With WC, we obtain for La₂NiPtBi₂ (#115) (remark: doubtful: it includes the strain energy of another functional's geometry) a formation energy referenced to the F4̄3m phases of LaNiBi and LaPtBi of 11.01 meV/atom.

Calculations on La₄Ni₃PtBi₄ (#215) with HISS+SOC yield a formation energy referenced to the F4̄3m phases of LaNiBi and LaPtBi of 7.667 meV/atom.

Calculations on La₄NiPt₃Bi₄ (#215) with HISS+SOC yield a formation energy referenced to the F4̄3m phases of LaNiBi and LaPtBi of 7.439 meV/atom.